Simulation summary

the gas-phase protolysis MoO2F2 + HCl → MoO2ClF + HF by ωB97M-V//ωB97X-D3(BJ) (remark: this method missed its lab check on activation energies) -> activation enthalpy ΔH‡ at 298 K for the singlet pathway from isolated reactants 38.8 kJ/mol